Computed values

Task: estimate the DFT (r2SCAN) result for Al at the coincidence boundary between Mo (110) and Ru (0001) (energetically most stable site, one solute per 1.05 nm², matched 15:16 in surface cells, 24.7° rotated, Ru at 3% and 0.9% strain) (remark: an idealized interface, with no sites tried inside the Ru).
Answer: shortest Al-Ru distance from the solute 2.52 Å, shortest Al-Mo distance from the solute 2.70 Å, Bader charge of the Al solute 1.33 e and Voronoi volume of the Al solute 15.7 Å³

Task: estimate the DFT (r2SCAN) result for Al substituting for Co at the coincidence interface of Si-terminated CoSi2(111) with Ru(0001) (energetically most stable site, one solute per 0.86 nm², matched 7:13 in surface cells, 5.2° rotated, Ru at 2% and 2% strain) (remark: an idealized interface, with no sites tried inside the Ru).
Answer: shortest Al-Ru distance from the solute 2.62 Å, shortest Al-Si distance from the solute 2.65 Å and Voronoi volume of the Al solute 15.4 Å³